LiCu2Ag2Zn4 (Immm); DFT (r2SCAN); volumetric mass density: 8.061 g/cm3; mean nearest-neighbor separation: 2.609 Å; a-axis lattice constant: 3.620 Å; unit cell dimension b: 8.177 Å; cell parameter along the c axis: 8.509 Å; average nearest-neighbor distance around Ag (CN = 12): 2.738 Å